Computed values

r²SCAN with a full core hole predicts that an O atom (neighbours Ga at 1.84 Å (which has 4 O), Ga at 2.09 Å (5 O), Zn at 2.25 Å (5 O), In at 2.25 Å (6 O)) in am-InGaZnO4 (defect-free, quenched sample 1, 1 eV broadening, energy scale calibrated to ZnO's measured peak) (remark: not checked against measurements; a learned potential made the glass) has a peak cross-section of the O K-edge absorption (1st of 2 peaks) of 1.19 Mb and a peak cross-section of the O K-edge absorption (2nd of 2 peaks) of 0.91 Mb.